DFT results

WC run on CdAl4Sb4S (R3m) (remark: doubtful: it includes the strain energy of another functional's geometry) finished: formation enthalpy = -0.3 eV/atom